r2SCAN run on Se-doped β-Ga2O3 (C2/m, 4.17% of Ga sites substituted, 1.6×10²¹ cm⁻³), periodic supercell, dopant charge state q = 0, site next to 4 O, undoped r2SCAN cell parameters, site point group m, SOC not included (remark: not checked against measurements; another form is close in energy, and other methods may prefer it) finished: VBM shift upon doping, with host-core alignment = 0.005 eV, unfolded weight at the valence band edge Ev = 90 %, Se character at the top of the valence band = 0.2 %, minority-spin VBM minus majority-spin VBM = 0.017 eV, ΔE_CBM (doped minus undoped, host cores aligned) = 0.283 eV, CBM spectral weight = 79 %
TASK on r2SCAN geometries run on Zn2SnO4 (P4122) containing 7.7×10²⁰ cm⁻³ substitutional Mo on Zn sites (3.12% site fraction), neutral dopants periodically arranged on sites with 6-fold oxygen coordination, undoped lattice constants from r2SCAN, SOC omitted (remark: not checked against measurements) finished: VBM shift upon doping, with host-core alignment = -0.033 eV, unfolded weight at the valence band edge Ev = 90 %, Mo character at the top of the valence band = 0.1 %, minority-spin VBM minus majority-spin VBM = 0.016 eV, ΔE_CBM (doped minus undoped, host cores aligned) = -0.034 eV, CBM spectral weight = 99 %
HSE06 on r2SCAN geometries run on InAlP2 (P-4m2) with Be on 6.25% of the In sites (6.8×10²⁰ cm⁻³), ordered alloy, periodic array of neutral dopants, at the undoped r2SCAN lattice, no spin-orbit coupling (remark: not checked against measurements) finished: VBM shift upon doping, with host-core alignment = 0.083 eV, unfolded weight at the valence band edge Ev = 98 %, Be character at the top of the valence band = 0.6 %, ΔE_CBM (doped minus undoped, host cores aligned) = 0.065 eV, CBM spectral weight = 99 %, Be contribution to the conduction band minimum = 1.0 %
TASK on r2SCAN geometries run on In-site-doped InSb (F-43m) with 4.5×10²⁰ Al atoms per cm³ (3.12% of that sublattice), neutral dopants in a periodic supercell, lattice constants fixed at the undoped r2SCAN+rVV10 values, without SOC (remark: not checked against measurements) finished: VBM shift upon doping, with host-core alignment = -0.019 eV, unfolded weight at the valence band edge Ev = 99 %, Al character at the top of the valence band = 0.2 %, ΔE_CBM (doped minus undoped, host cores aligned) = 0.020 eV, CBM spectral weight = 100 %, Al contribution to the conduction band minimum = 1.0 %
LAK on r2SCAN+rVV10 geometries run on 2H-MoTe2 (P63/mmc) with N on 6.25% of the Te sites (1.6×10²¹ cm⁻³), bulk layered crystal, periodic array of neutral dopants, at the undoped r2SCAN+rVV10 lattice, no spin-orbit coupling (remark: not checked against measurements) finished: VBM shift upon doping, with host-core alignment = -0.310 eV, unfolded weight at the valence band edge Ev = 63 %, N character at the top of the valence band = 2.0 %, ΔE_CBM (doped minus undoped, host cores aligned) = 0.175 eV, CBM spectral weight = 74 %, N contribution to the conduction band minimum = 0.4 %
HSE06 on r2SCAN geometries run on ZnSe (F-43m) with Cl on 6.25% of the Se sites (1.4×10²¹ cm⁻³), periodic array of neutral dopants, at the undoped r2SCAN lattice, no spin-orbit coupling (remark: not checked against measurements) finished: VBM shift upon doping, with host-core alignment = -0.140 eV, unfolded weight at the valence band edge Ev = 93 %, Cl character at the top of the valence band = 1.1 %, ΔE_CBM (doped minus undoped, host cores aligned) = -0.254 eV, CBM spectral weight = 98 %, Cl contribution to the conduction band minimum = 2.7 %
r2SCAN run on Zn-site-doped ZnTe (F-43m) with 5.6×10²⁰ Li atoms per cm³ (3.12% of that sublattice), neutral dopants in a periodic supercell, lattice constants fixed at the undoped r2SCAN+rVV10 values, without SOC (remark: not checked against measurements) finished: VBM shift upon doping, with host-core alignment = 0.043 eV, unfolded weight at the valence band edge Ev = 99 %, Li character at the top of the valence band = 0.3 %, ΔE_CBM (doped minus undoped, host cores aligned) = 0.070 eV, CBM spectral weight = 93 %, Li contribution to the conduction band minimum = 0.1 %
LAK on r2SCAN geometries run on Cd-site-doped CdTe (F-43m) with 2.3×10²⁰ Na atoms per cm³ (1.56% of that sublattice), neutral dopants in a periodic supercell, lattice constants fixed at the undoped r2SCAN+rVV10 values, without SOC (remark: not checked against measurements) finished: VBM shift upon doping, with host-core alignment = 0.030 eV, unfolded weight at the valence band edge Ev = 96 %, Na character at the top of the valence band = 0.1 %, ΔE_CBM (doped minus undoped, host cores aligned) = 0.043 eV, CBM spectral weight = 98 %, Na contribution to the conduction band minimum = 0.1 %
r2SCAN run on BP (F-43m) with 3.12% of the P atoms replaced by O (1.3×10²¹ cm⁻³), ordered doping, neutral 3m-symmetry centers, lattice parameters constrained to undoped r2SCAN values, excluding spin-orbit coupling (remark: not checked against measurements) finished: VBM shift upon doping, with host-core alignment = -0.125 eV, unfolded weight at the valence band edge Ev = 80 %, O character at the top of the valence band = 1.9 %, minority-spin VBM minus majority-spin VBM = 0.054 eV, ΔE_CBM (doped minus undoped, host cores aligned) = 0.064 eV, CBM spectral weight = 85 %
r2SCAN run on MgZnO2 (Pmc2₁) containing 6.6×10²⁰ cm⁻³ Hf dopants on Mg sites (Hf occupancy of 3.12% of the Mg sites), long-range-ordered alloy, regularly spaced neutral dopants, constrained to the pristine r2SCAN cell, no SO coupling (remark: not checked against measurements) finished: VBM shift upon doping, with host-core alignment = -0.013 eV, unfolded weight at the valence band edge Ev = 90 %, Hf character at the top of the valence band = 0.0 %, ΔE_CBM (doped minus undoped, host cores aligned) = -0.094 eV, CBM spectral weight = 99 %, Hf contribution to the conduction band minimum = 1.3 %
LAK on r2SCAN geometries run on Sb-site-doped InSb (F-43m) with 4.5×10²⁰ Bi atoms per cm³ (3.12% of that sublattice), neutral dopants in a periodic supercell, lattice constants fixed at the undoped r2SCAN+rVV10 values, without SOC (remark: not checked against measurements) finished: VBM shift upon doping, with host-core alignment = 0.018 eV, unfolded weight at the valence band edge Ev = 100 %, Bi character at the top of the valence band = 2.7 %, ΔE_CBM (doped minus undoped, host cores aligned) = -0.031 eV, CBM spectral weight = 99 %, Bi contribution to the conduction band minimum = 1.7 %
r2SCAN run on Zn2SnO4 (P4122) containing 7.7×10²⁰ cm⁻³ substitutional In on Zn sites (3.12% site fraction), periodically repeated neutral dopants, site with 6 O neighbors and point symmetry 2, r2SCAN lattice constants of the pristine host, no SOC (remark: not checked against measurements; another form is close in energy, and other methods may prefer it) finished: VBM shift upon doping, with host-core alignment = -0.024 eV, unfolded weight at the valence band edge Ev = 95 %, In character at the top of the valence band = 0.0 %, ΔE_CBM (doped minus undoped, host cores aligned) = -0.069 eV, CBM spectral weight = 100 %, In contribution to the conduction band minimum = 2.2 %